First-principles data

| Formula | Case | Theory | Remark | Transition level above valence band of amorphous Al2O3 (+1/0) [eV] | Transition level below conduction band of amorphous Al2O3 (+1/0) [eV] |
|---|---|---|---|---|---|
| O-site N near the a-Al2O3/a-InGaZn4O7 interface | mixed Al/Ga/Zn coordination (1/1/2), 0.3 Å inside a-Al2O3 from interface 1 | HSE | one site in one model; a metastable level; includes a wider rearrangement of the stack; not converged with the cell's size; this method missed its lab check | 1.15 | 4.29 |